Computed values

Compound; Functional; Remark; Result
YPtSb (110) covered by PtSe2 (0001); r2SCAN+rVV10; this method failed a lab check: work of separation; work of separation 0.99 J/m²
Co (0001) on BaO-terminated cubic perovskite-type BaSnO3 (001); r2SCAN+rVV10; "the interface didn't stay intact; this method failed a lab check: a work of adhesion's change between two substrates"; "work of separation 0.74 J/m²; work of adhesion (at most twice the metal's surface energy) 0.74 J/m²; contact angle 135 degrees"
InP (110) covered by AlSb (110); r2SCAN+rVV10; -; "work of separation 1.70 J/m²; shortest distance across 2.35 Å; interface dipole -0.03 eV"
Li3TaO4 (001) covered by ZrSi2 (010); r2SCAN+rVV10; this method failed a lab check: work of separation; work of separation 1.56 J/m²
PbBi2S4 (100) covered by Cr2AlC (0001); r2SCAN+rVV10; this method failed a lab check: work of separation; work of separation 3.11 J/m²
Fm-3m Ir(111) on R-3m Sb2Te3(0001); r2SCAN+rVV10; this method failed a lab check: work of separation; work of separation 1.75 J/m²
Ge (110) covered by Pb3O4 (100); r2SCAN+rVV10; -; "work of separation 1.83 J/m²; shortest distance across 1.77 Å; interface dipole 0.54 eV"
tetragonal HfO2 (001) covered by Cu (100); r2SCAN+rVV10; this method failed a lab check: work of separation; work of separation 1.08 J/m²